formula, symmetry, theory, result
Ga2Au2ZrMg, P-6m2, DFT (r2SCAN), Zr 4d PDOS per atom integrated over occupied states 3.2; occupied Zr 4d band centre relative to EF -2.44 eV; Au 5d PDOS per atom integrated over occupied states 9.6; occupied Au 5d band centre relative to EF -5.25 eV; Ga 4s PDOS per atom integrated over occupied states 1.3; occupied Ga 4s band centre relative to EF -6.96 eV
AgPd15Fe4, P4/mmm, DFT (r2SCAN), Fe 3d PDOS per atom integrated over occupied states 6.3; occupied Fe 3d band centre relative to EF -4.07 eV; Pd 4d PDOS per atom integrated over occupied states 9.3; occupied Pd 4d band centre relative to EF -2.84 eV; Ag 4d PDOS per atom integrated over occupied states 9.8; occupied Ag 4d band centre relative to EF -4.36 eV
Zn4Rh5Mn, P4/mmm, DFT (r2SCAN), Mn 3d PDOS per atom integrated over occupied states 5.5; occupied Mn 3d band centre relative to EF -2.73 eV; Rh 4d PDOS per atom integrated over occupied states 8.7; occupied Rh 4d band centre relative to EF -2.10 eV; Zn 3d PDOS per atom integrated over occupied states 10; occupied Zn 3d band centre relative to EF -6.74 eV
CrFeRbS3, P2_1/m, DFT (r2SCAN), Rb 4p PDOS per atom integrated over occupied states 6.0; occupied Rb 4p band centre relative to EF -11.68 eV; Fe 3d PDOS per atom integrated over occupied states 6.4; occupied Fe 3d band centre relative to EF -3.47 eV; Cr 3d PDOS per atom integrated over occupied states 4.7; occupied Cr 3d band centre relative to EF -2.74 eV
Ir2RuZr3, Cmmm, DFT (r2SCAN), Zr 4d PDOS per atom integrated over occupied states 2.9; occupied Zr 4d band centre relative to EF -3.37 eV; Ru 4d PDOS per atom integrated over occupied states 7.4; occupied Ru 4d band centre relative to EF -2.89 eV; Ir 5d PDOS per atom integrated over occupied states 8.0; occupied Ir 5d band centre relative to EF -3.62 eV
Ag2HgSiSeS3, Cm, DFT (r2SCAN), Ag 4d PDOS per atom integrated over occupied states 9.8; centre of gravity of the occupied Ag 4d states with respect to the top of the valence band -3.22 eV; Hg 5d PDOS per atom integrated over occupied states 10; centre of gravity of the occupied Hg 5d states with respect to the top of the valence band -6.86 eV; Si 3p PDOS per atom integrated over occupied states 2.2; Se 4p PDOS per atom integrated over occupied states 4.7
RhNi3La4, Pmm2, DFT (r2SCAN), Rh 4d PDOS per atom integrated over occupied states 8.4; occupied Rh 4d band centre relative to EF -2.42 eV
PdCuZn2, Pmmn, DFT (r2SCAN), Pd 4d PDOS per atom integrated over occupied states 9.6; occupied Pd 4d band centre relative to EF -3.49 eV; Cu 3d PDOS per atom integrated over occupied states 9.8; occupied Cu 3d band centre relative to EF -3.16 eV; Zn 3d PDOS per atom integrated over occupied states 10; occupied Zn 3d band centre relative to EF -7.64 eV
Al2Bi5O12, C2/m, DFT (r2SCAN), O 2p PDOS per atom integrated over occupied states 5.0; occupied O 2p band centre relative to EF -2.93 eV
Zn4MgBa2Ge3, P-4m2, DFT (r2SCAN), Ba 5p PDOS per atom integrated over occupied states 6.0; occupied Ba 5p band centre relative to EF -13.52 eV; Zn 3d PDOS per atom integrated over occupied states 10; occupied Zn 3d band centre relative to EF -7.50 eV; Ge 4s PDOS per atom integrated over occupied states 1.7; occupied Ge 4s band centre relative to EF -8.42 eV
CsCePdCl6, C2, r2SCAN+U, Cs 5p PDOS per atom integrated over occupied states 6.0; centre of gravity of the occupied Cs 5p states with respect to the top of the valence band -7.64 eV; Ce 5d PDOS per atom integrated over occupied states 1.5; Ce 4f PDOS per atom integrated over occupied states 1.2; centre of gravity of the occupied Ce 4f states with respect to the top of the valence band -0.17 eV; Pd 4d PDOS per atom integrated over occupied states 8.8
Ag3GeF7, Cm, DFT (r2SCAN), Ag 4d PDOS per atom integrated over occupied states 9.9; centre of gravity of the occupied Ag 4d states with respect to the top of the valence band -1.41 eV; Ge 4s PDOS per atom integrated over occupied states 0.5; centre of gravity of the occupied Ge 4s states with respect to the top of the valence band -9.33 eV; Ge 4p PDOS per atom integrated over occupied states 0.7; centre of gravity of the occupied Ge 4p states with respect to the top of the valence band -6.61 eV
Cd2MgSe3, Imm2, r2SCAN+rVV10, Cd 4d PDOS per atom integrated over occupied states 10; centre of gravity of the occupied Cd 4d states with respect to the top of the valence band -7.64 eV; Se 4p PDOS per atom integrated over occupied states 5.3; centre of gravity of the occupied Se 4p states with respect to the top of the valence band -1.80 eV
Ho2Te3, Fddd, r2SCAN+rVV10, Ho 5d PDOS per atom integrated over occupied states 1.9; Te 5s PDOS per atom integrated over occupied states 1.7; centre of gravity of the occupied Te 5s states with respect to the top of the valence band -10.57 eV; Te 5p PDOS per atom integrated over occupied states 4.6; centre of gravity of the occupied Te 5p states with respect to the top of the valence band -2.13 eV
CrRh4, I4/mmm, DFT (r2SCAN), Cr 3d PDOS per atom integrated over occupied states 4.9; occupied Cr 3d band centre relative to EF -2.13 eV; Rh 4d PDOS per atom integrated over occupied states 8.2; occupied Rh 4d band centre relative to EF -3.03 eV
Ti3GeCN, P-3m1, DFT (r2SCAN), Ti 3d PDOS per atom integrated over occupied states 2.7; occupied Ti 3d band centre relative to EF -3.07 eV; Ge 4s PDOS per atom integrated over occupied states 1.5; occupied Ge 4s band centre relative to EF -8.92 eV; Ge 4p PDOS per atom integrated over occupied states 2.9; occupied Ge 4p band centre relative to EF -3.46 eV